DFT results

[PBE] GeHf3O8 (space group P-43m), +2% biaxial strain in the (111) plane: calculated E_gap = 4.23 eV
[PET-OMat-S (machine-learned potential)] Ni2V (space group I4/mmm), on the lattice of TaNi2 (remark: without LO-TO splitting): ω_max(Γ) = 221 1/cm